PET-OMat-S (machine-learned potential) gives In1 La1 Pd1 Pt1 (R3m, #160) a lowest optical phonon at the zone centre (negative if imaginary) of 69.15 cm⁻¹.